GaSO3H (space group P-1) was studied in HSE06+BSE, where its binding energy of the lowest direct exciton equals 1.242 eV, its energy of the lowest bright exciton equals 4.785 eV and its refractive index at 589 nm with excitons equals 1.803.
Within HSE06+BSE, Ca3V2O8 (calcium orthovanadate) (space group #12) is found to have a binding energy of the lowest direct exciton of 1.777 eV, an energy of the lowest bright exciton of 3.856 eV and a refractive index at 589 nm with excitons of 2.052. In experiments on Ca3V2O8 (R3c), the refractive index is 1.89 (single crystal, about 2% Nd).
Within HSE06+BSE, Cs2CaCl4 (space group #139) is found to have a binding energy of the lowest direct exciton of 1.055 eV, an energy of the lowest bright exciton of 5.418 eV and a refractive index at 589 nm with excitons of 1.751.
The (100) surface of PbO2 (space group Pnma) (4.1 Å film) was studied in HSE06+BSE, where its binding energy of the lowest direct exciton equals 0.887 eV.
Within HSE06+BSE, tetragonal SrZrO3 (space group I4/mcm) is found to have a binding energy of the lowest direct exciton of 0.557 eV and a refractive index at 589 nm with excitons of 2.182.
Within HSE06+BSE, PbMgAsO4F (space group #15) is found to have a binding energy of the lowest direct exciton of 0.732 eV and a refractive index at 589 nm with excitons of 2.068.
An atomically thin sheet of Hf2SnS6 (space group #162) (thickness 1 layer) was studied in HSE06+BSE, where its binding energy of the lowest direct exciton equals 0.803 eV and its energy of the lowest bright exciton equals 1.719 eV.
Within HSE06+BSE, an atomically thin sheet of SnS (tin(II) sulfide) (space group #36) (thickness 1 layer) is found to have a binding energy of the lowest direct exciton of 0.634 eV and an energy of the lowest bright exciton of 1.707 eV.
Within HSE06+BSE, LaAlTa2O8 (space group #3) (remark: doubtful) is found to have a binding energy of the lowest direct exciton of 0.862 eV, an energy of the lowest bright exciton of 4.627 eV and a refractive index at 589 nm with excitons of 2.200.
The (111) surface plane of Li2PtH6 (lithium hexahydridoplatinate(IV)) (space group #225) (7.6 Å slab) was studied in HSE06+BSE, where its binding energy of the lowest direct exciton equals 1.187 eV and its energy of the lowest bright exciton equals 4.130 eV.
Within HSE06+BSE, YTaO4 (space group I41/amd) is found to have a binding energy of the lowest direct exciton of 1.067 eV, an energy of the lowest bright exciton of 5.320 eV and a refractive index at 589 nm with excitons of 1.973.
NaLiO2 (space group #65) was studied in HSE06+BSE, where its binding energy of the lowest direct exciton equals 3.564 eV and its energy of the lowest bright exciton equals 3.424 eV.
A sheet of PtS2 (space group Pbca) (1 layer) was studied in HSE06+BSE, where its binding energy of the lowest direct exciton equals 0.894 eV and its energy of the lowest bright exciton equals 2.152 eV.
Within HSE06+BSE, an atomically thin sheet of AuPS2 (space group #6) (thickness 1 layer) is found to have a binding energy of the lowest direct exciton of 1.101 eV.
Sr2Sb2O4BrCl (space group #6) was studied in HSE06+BSE, where its binding energy of the lowest direct exciton equals 0.667 eV and its refractive index at 589 nm with excitons equals 2.141.
Pb2MgF6 (space group #69) was studied in HSE06+BSE, where its binding energy of the lowest direct exciton equals 0.797 eV, its energy of the lowest bright exciton equals 5.489 eV and its refractive index at 589 nm with excitons equals 1.935.
Within HSE06+BSE, LiSr4Ta3O12 (space group #229) is found to have a binding energy of the lowest direct exciton of 0.915 eV, an energy of the lowest bright exciton of 3.874 eV and a refractive index at 589 nm with excitons of 2.130.
Within HSE06+BSE, an atomically thin sheet of Ga2TeS (space group #12) (thickness 1 layer) is found to have a binding energy of the lowest direct exciton of 0.531 eV.
ZrSiO4 (zirconium orthosilicate) (space group #31) was studied in HSE06+BSE, where its binding energy of the lowest direct exciton equals 0.672 eV, its energy of the lowest bright exciton equals 3.909 eV and its refractive index at 589 nm with excitons equals 2.030. In experiments on ZrSiO4 (phase not stated), the refractive index is 1.96 (mean index).
The (11-20) surface plane of ZnAlAsS (space group #160) (3.9 Å slab) was studied in HSE06+BSE, where its binding energy of the lowest direct exciton equals 1.244 eV and its energy of the lowest bright exciton equals 2.331 eV.
Within HSE06+BSE, KAsF4 (space group C2) is found to have a binding energy of the lowest direct exciton of 2.217 eV, an energy of the lowest bright exciton of 4.193 eV, an onset of strong absorption (10 per μm) of 4.052 eV, a reflectance at 589 nm of 5.803 % and a refractive index at 589 nm of 1.635.
Within G0W0+BSE, K2PbMo2O8 (space group #166) is found to have a binding energy of the lowest direct exciton of 1.081 eV, an energy of the lowest bright exciton of 4.517 eV and a refractive index at 589 nm with excitons of 1.969.
A sheet of Bi2O2BrI (space group P4mm) (1 layer) was studied in HSE06+BSE, where its binding energy of the lowest direct exciton equals 0.588 eV and its energy of the lowest bright exciton equals 2.278 eV.
Cs2RbScF6 (space group Fm-3m) was studied in HSE06+BSE, where its binding energy of the lowest direct exciton equals 2.617 eV, its energy of the lowest bright exciton equals 6.302 eV and its refractive index at 589 nm with excitons equals 1.586.